Compound & Symmetry & Case & Functional & Remark & Result \\
\hline
tetragonal In2ScAl2N5 & I-4m2 & in the In2GaAl2N5 lattice & r²SCAN+rVV10 & - & average electron effective mass 0.25 m_0 \\
Ca2ScPd4Ge3 & P-4m2 & - & hybrid DFT (HSE06) & without LO-TO splitting & highest optical phonon frequency at Γ 246 1/cm \\
AgCu3S2 & R-3m & - & hybrid DFT (HSE06) & doubtful: it includes the strain energy of another functional's geometry & formation energy from the elements -0.08 eV atom⁻¹ \\
triclinic YSc2GaN4 & P1 & Cm configuration, 54% heteroatomic pairs & DFT (r2SCAN) & - & volume per atom 11.9 Å³ per atom \\
triclinic MgGaScSe2STe & P1 & - & PET-MAD-S 1.6 (machine-learned potential) & - & volume per atom 28.2 Å³ per atom \\
monoclinic Mg2GeSiO6 & Cc & uniaxially strained by -2.4% along [001] & MACE-MPA-0 (machine-learned potential) & - & energy difference ΔE with respect to the unstrained lattice 3.762 meV atom⁻¹; uniaxial stress (+ tensile, − compressive) -4.594 GPa \\
In5SiS4 & I4/m & on the lattice of Sc5SiS4 & BLYP & - & D(E) averaged from about 0.2 eV below to about 0.2 eV above EF 0.223 states/eV per atom \\
Mg4Hf4Cu3AgIn4 & P-43m & - & PET-MAD-S 1.6 (machine-learned potential) & - & volume per atom 18.9 Å³ per atom \\